Calculated properties

compound, system, method, remark, lattice contribution to the thermal conductivity at 300 K with 1 × 10¹⁷ defects per cm³ [W m-1 K-1], "lattice thermal conductivity κ_L (300 K, 1e18 defects/cm³) [W m-1 K-1]", lattice thermal conductivity at 300 K for a defect concentration of 1 × 10¹⁹ cm⁻³ [W m-1 K-1], phonon thermal conductivity at 300 K and a defect density of 1 × 10²⁰ cm⁻³ [W m-1 K-1], lattice thermal conductivity (LTC) with 1 × 10^21 defects/cm^3 at T = 300 K [W m-1 K-1]
4H-SiC, "Al_Si, 4H phase, defect on the Si h site, charge state -1, without free-carrier scattering, orientationally averaged", r2SCAN + T-matrix and Boltzmann transport, this method missed its lab check on dopants that give free carriers; the defect's scattering is probably a little low, 429, 428, 423, 387, 272